1. TS3 for Ge–O bond cleavage in Ge(OH)₃-OGe(OH)₃ (GeO₂ cluster model) by aqueous HF₂⁻, 6 further explicit waters, etchant at 1 mol/L, associative path; at this point: Ge-O breaks: B3LYP-D4/C-PCM (remark: the vibrations don't confirm a saddle) distance between the central Ge and the leaving O 2.634 Å, modulus of the imaginary frequency ω_i 17 1/cm